Simulation summary

S at a vacancy trap on the Pt sublattice of cubic platinum dialuminide [No. 225] was studied in r2SCAN+rVV10 on rescaled r2SCAN geometries (remark: not checked against measurements; the lowest interstitial has a host atom off its site, which may take a high barrier to reach; in the undisturbed crystal it would dissolve less, bind to vacancies much more strongly and perhaps move faster), where its log₁₀ c_v for 50% S trapping at 100 °C (c_v in vacancies per host atom) equals -32.6, its log₁₀ c_v for 50% S trapping at 400 °C (c_v in vacancies per host atom) equals -18.1 and its log₁₀ c_v for 50% S trapping at 800 °C (c_v in vacancies per host atom) equals -11.3.